DFT results

crystal, theory, result
"Ga substituting for Si in atomic layer 2 of the interface between amorphous Ti0.50Si0.50 and Si (site 2, coordinated by 1 Ti and 4 Si, sample 7)", "r²SCAN (our DFT code, on VASP's structure)", energy of segregation from the bulk -0.81 eV; change in n-type Schottky barrier height 0.111 eV
Sn_Si impurity at film site 10 in wide sample 10 of the Si/a-Ti0.50Si0.50 interface (local coordination 4 Ti + 3 Si), "r²SCAN (our DFT code, unrelaxed, spin orbit: False)", energy of segregation from the bulk -0.68 eV; change in n-type Schottky barrier height -0.004 eV
"P for Ge in plane 3 (site 3, with 3 Ge and 1 Si as neighbours) at a contact of amorphous Ti0.33(Si,Ge)0.67 on Si0.5Ge0.5, sample 3", "r²SCAN (VASP, unrelaxed, k points: 4)", energy of segregation from the bulk -0.26 eV; change in n-type Schottky barrier height -0.720 eV
"Ge-site Al impurity in the amorphous overlayer of Ti0.33(Si,Ge)0.67/Si0.5Ge0.5 contact sample #3 (site #6, neighbors Ti ×3, Ge ×1, Si ×2)", "r²SCAN (our DFT code, unrelaxed, k points: 4)", energy of segregation from the bulk -0.44 eV; change in n-type Schottky barrier height 0.042 eV
"As for Ge in the film (site 7, with 8 Ti and 1 Si as neighbours) at a contact of amorphous Ti0.62(Si,Ge)0.38 on Si0.5Ge0.5, sample 1", "r²SCAN (VASP, relaxed)", energy of segregation from the bulk -1.37 eV; change in n-type Schottky barrier height 0.011 eV; added volume ΔV from the dopant -0.729 Å³
"Ga substituting for Si in the film (site 1, 2 Ge and 2 Si neighbors) of the amorphous Ti0.50(Si,Ge)0.50/Si0.5Ge0.5 contact (sample 11)", HSE06 with spin–orbit coupling, energy of segregation from the bulk -0.81 eV; change in n-type Schottky barrier height 0.145 eV
"sample 1 of the contact of amorphous Ti0.62(Si,Ge)0.38 on Si0.5Ge0.5 with Ge replaced by B at plane 2, site 2 (2 Ge and 2 Si neighbours)", "HSE06 (our DFT code, unrelaxed, k points: 2)", energy of segregation from the bulk -0.2 eV; change in n-type Schottky barrier height 0.345 eV
"B-doped a-Ti0.50Si0.50/Si contact (sample 26, dopant on Si site 1 in plane 2, with 4 Si neighbors)", "r²SCAN (our DFT code, unrelaxed, k points: 4)", energy of segregation from the bulk -0.68 eV; change in n-type Schottky barrier height 0.177 eV
"As for Si in the film (site 11, with 8 Ti and 1 Si as neighbours) at a contact of amorphous Ti0.50Si0.50 on Si, sample 14", HSE06 with spin–orbit coupling, energy of segregation from the bulk -1.01 eV; change in n-type Schottky barrier height -0.029 eV
"wide model 3 of the a-Ti0.50Si0.50/Si interface with Al_Si in plane 4 (site 3, 4 Si in the first shell)", HSE06 with spin–orbit coupling, energy of segregation from the bulk -1.15 eV; change in n-type Schottky barrier height 0.301 eV
"amorphous Ti0.50(Si,Ge)0.50 contact on Si0.5Ge0.5 (sample 10) with Se next to 3 Ti, 1 Ge and 3 Si atoms at void site 3 of the film", "r²SCAN (VASP, unrelaxed)", energy of segregation from the bulk 5.85 eV; change in n-type Schottky barrier height -0.04 eV
"Se-doped a-Ti0.50Si0.50/Si contact (sample 14, dopant on Si site 1 in plane 2, with 4 Si neighbors)", HSE06 with spin–orbit coupling, energy of segregation from the bulk -1.83 eV; change in n-type Schottky barrier height -0.05 eV
S_Si impurity at film site 8 in wide sample 9 of the Si/a-Ti0.50Si0.50 interface (local coordination 5 Ti + 3 Si), HSE06 with spin–orbit coupling, energy of segregation from the bulk -2.26 eV; change in n-type Schottky barrier height -0.004 eV
"a-Ti0.33(Si,Ge)0.67/Si0.5Ge0.5 contact sample #2 with Sb_Ge at film site #1 (1 Ti + 4 Ge coordination)", "r²SCAN (VASP, unrelaxed)", energy of segregation from the bulk -1.25 eV; change in n-type Schottky barrier height -0.208 eV
"As-doped a-Ni0.50Si0.50/Si contact (sample 3, dopant on Si site 1 in plane 1, with 4 Si neighbors)", HSE06 with spin–orbit coupling, energy of segregation from the bulk -1.11 eV; change in n-type Schottky barrier height -0.426 eV
"Sb in a void of the film (site 2, with 3 Ti and 6 Si as neighbours) at a contact of amorphous Ti0.50Si0.50 on Si, wide sample 7", "r²SCAN (VASP, relaxed, k points: 3, spin orbit: False)", energy of segregation from the bulk -0.51 eV; change in n-type Schottky barrier height 0.043 eV; added volume ΔV from the dopant 20.9 Å³
"P for Si in plane 2 (site 1, with 3 Ge and 1 Si as neighbours) at a contact of amorphous Ni0.50(Si,Ge)0.50 on Si0.5Ge0.5, sample 4", HSE06 with spin–orbit coupling, energy of segregation from the bulk -1.21 eV; change in n-type Schottky barrier height -0.358 eV
"In substituting for Si in atomic layer 1 of the interface between amorphous Ti0.50Si0.50 and Si (site 1, coordinated by 3 Ti and 3 Si, sample 7)", HSE06 with spin–orbit coupling, energy of segregation from the bulk -1.25 eV; change in n-type Schottky barrier height -0.051 eV
"amorphous Ti0.62(Si,Ge)0.38 contact on Si0.5Ge0.5 (sample 4) with S next to 4 Ti, 2 Ge and 1 Si atoms at void site 1 of the film", HSE06 with spin–orbit coupling, energy of segregation from the bulk -2.78 eV; change in n-type Schottky barrier height 0.059 eV
"Sb for Si in plane 2 (site 1, with 4 Si as neighbours) at a contact of amorphous Co0.50Si0.50 on Si, sample 4", "r²SCAN (VASP, relaxed)", energy of segregation from the bulk -0.74 eV; change in n-type Schottky barrier height -0.340 eV; added volume ΔV from the dopant 7.54 Å³
"P-doped a-Ti0.33Si0.67/Si contact (sample 3, dopant on Si site 1 in plane 4, with 4 Si neighbors)", "r²SCAN (our DFT code, on VASP's structure)", energy of segregation from the bulk -0.43 eV; change in n-type Schottky barrier height -0.931 eV
"Sb for Si in plane 1 (site 1, with 4 Si as neighbours) at a contact of amorphous Pt0.50Si0.50 on Si, sample 1", "r²SCAN (VASP, unrelaxed, k points: 4, spin orbit: False)", energy of segregation from the bulk -1.00 eV; change in n-type Schottky barrier height -0.333 eV
"a-Ti0.50(Si,Ge)0.50/Si0.5Ge0.5 contact sample #13 with C_Ge at film site #1 (5 Ti + 1 Ge coordination)", "r²SCAN (our DFT code, on VASP's structure, k points: 4)", energy of segregation from the bulk -0.85 eV; change in n-type Schottky barrier height 0.219 eV
"Sb for Si in plane 5 (site 3, with 4 Si as neighbours) at a contact of amorphous Ni0.50Si0.50 on Si, sample 4", HSE06 with spin–orbit coupling, energy of segregation from the bulk -0.61 eV; change in n-type Schottky barrier height -1.469 eV